{"formula": "regular Si–O bond near the interface between amorphous SiO2 and amorphous HfO2 on top of it", "case": "1.3 Å into the amorphous SiO2 from interface 1, total charge 0, reaction: among the atoms of Si-O + HCl, a step that breaks Cl-H and forms O-H and Si-Cl", "xc": "HSE06", "remark": "one path at one site in one model; not checked against measurements", "initial-state energy on the reaction path, measured from the bare neutral site and isolated HCl [eV]": 0.77, "final-state energy relative to the isolated neutral site and gas-phase HCl [eV]": 3.23}